First-principles data

We ran DFT-r2SCAN on ScMn3Ge2 (space group P6_3/mmc) and found that its Re(ε) at 633 nm is 3.7 and its Im(ε) at 633 nm is 17.
We ran r2SCAN+rVV10 on Ag3Te2 (space group P-421m) and found that its Re(ε) at 633 nm is 3.8 and its Im(ε) at 633 nm is 3.3.
When Cu15Zn4In (space group P4/mmm) is calculated with DFT-r2SCAN, the Re(ε) at 633 nm is -13 and the Im(ε) at 633 nm is 3.5.
We ran DFT-r2SCAN on LaRhAsO (space group P4/nmm) and found that its Re(ε) at 633 nm is 12 and its Im(ε) at 633 nm is 5.7.
We ran DFT-r2SCAN on TiMoRe (space group Cmcm) and found that its Re(ε) at 633 nm is 5.6 and its Im(ε) at 633 nm is 32.
We ran DFT-r2SCAN on Pd2Pt5P2 (space group P-1) and found that its Re(ε) at 633 nm is -3.3 and its Im(ε) at 633 nm is 22.
When Pd4BiSb (space group C2/m) is calculated with DFT-r2SCAN, the Re(ε) at 633 nm is -4.8 and the Im(ε) at 633 nm is 15.
When La3Pd2Al9 (space group Immm) is calculated with DFT-r2SCAN, the Re(ε) at 633 nm is -2.6 and the Im(ε) at 633 nm is 30.
When VCoIrAl (space group F-43m) is calculated with DFT-r2SCAN, the Re(ε) at 633 nm is 27 and the Im(ε) at 633 nm is 13.
We ran DFT-r2SCAN on LaAg12 (space group I4/mmm) and found that its Re(ε) at 633 nm is -16 and its Im(ε) at 633 nm is 11.
When MgAu4Bi5 (space group C2/m) is calculated with r2SCAN+rVV10, the Re(ε) at 633 nm is -8.8 and the Im(ε) at 633 nm is 27.
When Er3Rh3Ga8 (space group Immm) is calculated with DFT-r2SCAN, the Re(ε) at 633 nm is 2.5 and the Im(ε) at 633 nm is 22.
We ran DFT-r2SCAN on RbGa7 (space group R-3m) and found that its Re(ε) at 633 nm is 8.5 and its Im(ε) at 633 nm is 36.
When Yb3Rh3Ga8 (space group Immm) is calculated with DFT-r2SCAN, the Re(ε) at 633 nm is -1.9 and the Im(ε) at 633 nm is 18.
When Ca2IrPtSn4 (space group Amm2) is calculated with DFT-r2SCAN, the Re(ε) at 633 nm is 3.6 and the Im(ε) at 633 nm is 17.
When Ca3Cu4Ga4 (space group I-43m) is calculated with DFT-r2SCAN, the Re(ε) at 633 nm is -5.5 and the Im(ε) at 633 nm is 19.